Computed values

| crystal | space group | system | theory | remark | result |
|---|---|---|---|---|---|
| Hf3Zr2S9Se | P3m1 | - | r2SCAN0 | - | computed widest gap near the Fermi level 2.073 eV; computed gap between filled and empty levels 2.073 eV |
| CsCuCdSe2 | C2/m | neutral Cu vacancy, 30-atom cell | DD-r2SCANH | doubtful: a hybrid seldom loses a moment, so this one has probably kept a false state from its start | computed widest gap near the Fermi level 2.637 eV; computed gap between filled and empty levels 0.000 eV; net spin moment of the cell 0.000 μB; largest spin moment on one atom 0.154 μB |